1. Ir₂Al₉ (001) surface (#14), thickness t = 13.1 Å: PBE work function φ 4.37 eV
2. orthorhombic copper germanium selenide (010) surface, thickness t = 17.8 Å: PBE work function φ 4.81 eV
3. CoPdGe (100) surface (#129), thickness t = 5.4 Å: PBEsol work function φ 4.75 eV
4. titanium(III) oxide (Ti₂O₃) (#167), (0001) surface, thickness t = 6.9 Å: LDA work function φ 3.41 eV [experiment: Ti2O3 (R-3c): work function 3.9 eV (single crystal, (10-12) face, UHV cleaved)]
5. PtTe (R-3m), sheet, 4 layers: r²SCAN work function φ 4.69 eV
6. C40 vanadium disilicide (0001) surface (#181), thickness t = 6.4 Å: PBEsol work function φ 4.08 eV [experiment: VSi2 (P6222): work function 3.2 eV (298 K)]
7. Au5CuSn6 (P-3m1), (10-10) surface, 7.5 Å film: PBEsol work function φ 4.29 eV
8. vanadium diantimonide (VSb₂) (#140), (101) surface, thickness t = 8.4 Å: PBEsol work function φ 4.20 eV
9. rhombohedral bismuth (101̄1) surface (#166), thickness t = 18.9 Å: PBE work function φ 4.24 eV [experiment: Bi (R-3m): work function 4.22 eV (relatively uncertain, photoemission)]
10. TiPtSiGe (010) surface (#26), thickness t = 19.6 Å: PBE work function φ 4.77 eV
11. Co (Fd-3m), (001) surface, 5.9 Å film: PBEsol work function φ 4.44 eV [experiment: Co (phase not stated): work function 5 eV (typical literature value)]
12. AlTaCSi (112̄0) surface (#160), thickness t = 6.1 Å: r²SCAN work function φ 4.08 eV
13. MgHg2 (C2/m), (001) surface, 13.5 Å film: PBEsol (remark: doubtful: the cells may differ in a second way, such as a distortion that only some of them made, so their differences needn't come from the stated change) work function φ 4.06 eV
14. ZrTiN (100) surface (#31), thickness t = 7.8 Å: PBE work function φ 3.03 eV
15. rutile VO2 (P42/mnm), (100) surface, 6.8 Å film: PBEsol work function φ 5.71 eV [experiment: VO2 (P21/c): work function 4.81 eV]
16. PdTiMoS6 (Cm), sheet, 2 layers: optB88-vdW (remark: doubtful) work function φ 5.68 eV
17. ordered W₀.₅Mo₀.₅ (010) surface (#65), thickness t = 13.5 Å: PBE work function φ 4.68 eV
18. CoNiAlAs (010) surface (#26), thickness t = 5.7 Å: LDA work function φ 4.71 eV
19. Ga₂CO (112̄0) surface (#156), thickness t = 9.9 Å: PBEsol+D3(BJ) (remark: doubtful) work function φ 4.99 eV
20. ordered Sc₀.₅In₀.₅N, (110)-oriented film, slab thickness ca. 9 Å, Miller indices {100} in the underlying cubic lattice, Y substitution at the outermost Sc positions: vdW-DF2 (remark: doubtful) work function φ 3.39 eV
21. VSnS4 (P2/m), sheet, 3 layers: HSE06 (remark: doubtful: this k-mesh is coarse for a metal) work function φ 6.45 eV
22. TiIrSi₂ (001) surface (#11), thickness t = 18.1 Å: LDA work function φ 5.06 eV
23. Ta6Mo (C2/m), (001) surface, 21.7 Å film: r²SCAN work function φ 3.77 eV
24. ZrNbN₂ (112̄0) surface (#187), thickness t = 9.2 Å: PBE work function φ 3.79 eV